DFT results

| Formula | Symmetry | Functional | Result |
|---|---|---|---|
| RuBiLaO5 | #44 | r²SCAN+rVV10 | density 7.87 g/cm³; energy above competing phases 69 meV/atom; cohesive energy 5.49 eV/atom |
| LiFeO4 | #86 | r²SCAN+U | density 2.60 g/cm³; energy above competing phases 427 meV/atom |
| FeNb2 | #136 | DFT-r2SCAN | density 8.37 g/cm³; cohesive energy 5.83 eV/atom; states at Fermi level 0.974 per eV per atom |
| Y3O4 | C2/m | DFT-r2SCAN | density 5.27 g/cm³; energy above competing phases 72 meV/atom; cohesive energy 7.00 eV/atom |
| Ba2WS5 | Cmcm | DFT-r2SCAN | density 4.67 g/cm³; energy above competing phases 34 meV/atom; cohesive energy 4.89 eV/atom |
| ZrGaO4 | #1 | DFT-r2SCAN | density 5.18 g/cm³; energy above competing phases 93 meV/atom; cohesive energy 5.97 eV/atom |
| Th3Ir2Ga2 | Immm | r²SCANh | density 12.51 g/cm³; energy above competing phases 71 meV/atom |
| NiPt2 | Immm | DFT-r2SCAN | density 17.78 g/cm³; energy above competing phases 55 meV/atom; cohesive energy 5.41 eV/atom; states at Fermi level 1.03 per eV per atom |